Computed values

Task: estimate the r2SCAN result for MnCN2 (R-3m).
Answer: average Bader charge of Mn 1.50 e, average Bader charge of C 1.75 e and average Bader charge of N -1.62 e